[r2SCAN+rVV10] a-As₂Se₃, reaction Se-Se + HF → Se-F + H-Se of one molecule with one Se-Se bond, at one 2.35 Å bond picked for a low transition state, for a low product and as typical, with the attacked Se bonded to 1 Se and 1 As, and the leaving Se to 1 Se and 1 As at an angle of 101° to the bond, at the transition state (remark: a learned potential made the glass; other bonds change too; the highest of 2 saddles; the attacked bond doesn't fully break): attacked-Se Bader charge = 0.04 e, partial charge (Bader) on the leaving Se = 0.05 e, AIM charge on the fluorine atom from the reactant molecule = -0.73 e, Bader charge of the transferred hydrogen = -0.02 e